Computed values

Compound, System, Theory, Remark, d(N–C) of the new bond in the product [Å]
"a-Si3N4 (4.3 F nm⁻², 4.3 NH nm⁻²)", "etch step (*N)SiF3 + CF4(g) → *N(CF3) + SiF4(g) (CF4 breaking the last Si-N back bond; once the site has reacted with 2 HF), initial d(Si-F) = 1.57, 1.58, 1.58 Å and d(Si-N) = 1.67 Å at the reacting Si, 1.67 Å bond broken, cell area 1.16 nm²", r²SCAN+rVV10, "its edge-sharing tetrahedra may be unusually reactive; one patch of a glass that a learned potential made; one site of one small amorphous model; the surface is metastable, as it has a lower form", 1.39